Simulation summary

Crystal; Symmetry; Theory; Formation energy from the elements [eV/atom]
SrAl₂B₂O₇; No. 155; MACE-MPA-0+D3(BJ) (machine-learned potential); -3.03